Calculated properties

Calculations on interstitial H in amorphous In-Sn-O with an In/Sn atomic ratio of 9/1 with HSE06 (remark: a learned potential made the glass; not checked against measurements; the RPA puts such levels lower in energy) yield a standard deviation over sites of the (+1/-1) transition level (only hydride configurations counted for charge -1) of 0.18 eV.

With HSE06 (relaxed in HSE06), we obtain for a V_O filled by one H in amorphous In-Sn-O, In:Sn = 1:1 (remark: a learned potential made the glass; not checked against measurements; the RPA puts such levels lower in energy; some of its traps are shallow in r2SCAN, and may ionise in a larger cell; leaves out sites that trap nothing; at some sites another trap is over 1 eV lower) a SD of the (+1/-1) CTL over sites of 0.47 eV.